Calculated properties

Calculations on an MFM capacitor at 0 V (ferroelectric: Pca21 Hf0.5Zr0.5O2 (111), both electrodes: Ir (111)) (6 cation planes thick, ordered alloy, fcc Ir strained to fit the film, abrupt single-domain model, polarization counted from cubic fluorite, with 1 O added for each outermost cation at its top interface, polarized away from the top interface, at the interface that the polarization points toward) with r2SCAN+rVV10 (remark: not checked against measurements) yield an areal density of O(film)–Ir(electrode) contacts of 6.6 per nm², a d_min(O_film–Ir_electrode) of 2.03 Å, an interatomic distance averaged over O(film)···Ir(electrode) contacts of 2.08 Å, an areal density of Zr(film)–Ir(electrode) contacts of 15.5 per nm², a d_min(Zr_film–Ir_electrode) of 2.94 Å and an interatomic distance averaged over Zr(film)···Ir(electrode) contacts of 3.36 Å.